First-principles data

[Hf(OH)2(H2O)6]²⁺ + C4H6O6 = [Hf(C4H4O6)(H2O)6]²⁺ + 2 H2O (aqueous), ligand, in any protonation state: L-tartrate | PBE0-D3(BJ)/SMD//B3LYP-D4 with no outer waters (remark: not checked against measurements, and ωB97M-V/SMD's mean absolute error on binding constants is 8.1 log units) | log10 of the equilibrium constant at 25 °C: 8.1
the aqueous equilibrium [Zr(OH)4(H2O)2] + C2H5NO2 ⇌ [Zr(C2H4NO2)(OH)3(H2O)] + 2 H2O, ligand, in any protonation state: glycinate | PBE0-D3(BJ)/SMD//B3LYP-D4 with 12 explicit outer waters (remark: not checked against measurements, and ωB97M-V/SMD's mean absolute error on binding constants is 1.8 log units) | log10 of the equilibrium constant at 25 °C: 1.9
the aqueous equilibrium [NbO(OH)3(H2O)2] + C4H6O6 ⇌ [Nb(C4H4O6)(OH)3(H2O)] + 2 H2O, ligand, in any protonation state: L-tartrate | PBE0-D3(BJ)/SMD//B3LYP-D4 with 12 explicit outer waters (remark: not checked against measurements, and ωB97M-V/SMD's mean absolute error on binding constants is 1.8 log units) | log10 of the equilibrium constant at 25 °C: 7.7
exchange reaction C6H6O + [MoO3(OH)]⁻ ⇌ H2O + [MoO3(C6H5O)]⁻ in aq. solution, ligand, in any protonation state: phenolate | PBE0-D3(BJ)/SMD//B3LYP-D4 with 12 explicit outer waters (remark: not checked against measurements, and ωB97M-V/SMD's mean absolute error on binding constants is 1.8 log units) | log10 of the equilibrium constant at 25 °C: -2.1
the aqueous equilibrium [Ge(OH)5]⁻ + C6H6O2 ⇌ [Ge(C6H4O2)(OH)3]⁻ + 2 H2O, ligand, in any protonation state: catecholate | ωB97M-V/C-PCM//B3LYP-D4 with no outer waters (remark: not checked against measurements, and ωB97M-V/SMD's mean absolute error on binding constants is 8.1 log units) | log10 of the equilibrium constant at 25 °C: 9.8
aqueous equilibrium [TaO(OH)3(H2O)2] + HSO3⁻ + H⁺ ⇌ [Ta(SO3)(OH)3(H2O)] + 2 H2O, ligand, in any protonation state: sulfite | DLPNO-CCSD(T)/CBS//B3LYP-D4 plus ωB97M-V/SMD solvation with no outer waters and a literature proton hydration energy (remark: not checked against measurements, and ωB97M-V/SMD's mean absolute error on binding constants is 8.1 log units) | log10 of the equilibrium constant at 25 °C: 7.8
[TaO(OH)3(H2O)2](aq) + C4H6O4(aq) = [TaO(C4H5O4)(OH)2(H2O)2](aq) + H2O, ligand, in any protonation state: succinate | ωB97M-V/SMD//B3LYP-D4 with 12 explicit outer waters (remark: not checked against measurements, and ωB97M-V/SMD's mean absolute error on binding constants is 1.8 log units) | log10 of the equilibrium constant at 25 °C: 1.9 | standard Gibbs energy of reaction at 25 °C: -11.0 kJ/mol